| Crystal | Space group | Theory | Result | measured |
|---|---|---|---|---|
| monoclinic Ge1 S3 | C2 | r²SCAN+rVV10 | mass per unit volume 2.87 g/cm^3; energy above the lowest-energy combination of other phases 22 meV per atom; cohesive energy (E_coh) 3.60 eV per atom | Ge1 S3 (amorphous): density 2.5 g/cm³ |
| CaLa2ZrSe6 | Pnnm | r2SCAN | mass per unit volume 5.57 g/cm^3; energy above the lowest-energy combination of other phases 33 meV per atom; cohesive energy (E_coh) 5.18 eV per atom | - |
| monoclinic Ir1 O3 V1 | Pm | r²SCAN+U | mass per unit volume 9.09 g/cm^3; energy above the lowest-energy combination of other phases 71 meV per atom; DOS at the Fermi level 0.27 per eV per atom | - |
| tetragonal Cd2 Mg1 Te4 Zn1 | I-4 | r2SCAN | mass per unit volume 5.17 g/cm^3; energy above the lowest-energy combination of other phases 8 meV per atom; cohesive energy (E_coh) 2.48 eV per atom | - |
| CrGa5 | P-1 | r2SCAN | mass per unit volume 6.14 g/cm^3; cohesive energy (E_coh) 2.94 eV per atom; DOS at the Fermi level 0.249 per eV per atom | - |
| rhombohedral N1 Zn2 | R-3m | r2SCAN | mass per unit volume 5.62 g/cm^3; cohesive energy (E_coh) 2.43 eV per atom; DOS at the Fermi level 0.276 per eV per atom | - |
| tetragonal Co1 Cr5 Ga3 | P4/nmm | r2SCAN | mass per unit volume 7.37 g/cm^3; energy above the lowest-energy combination of other phases 32 meV per atom; cohesive energy (E_coh) 3.48 eV per atom; DOS at the Fermi level 0.35 per eV per atom | - |
| tetragonal As4 K4 Ti2 Zn1 | P-42m | r2SCAN | mass per unit volume 3.44 g/cm^3; energy above the lowest-energy combination of other phases 123 meV per atom; cohesive energy (E_coh) 2.98 eV per atom | - |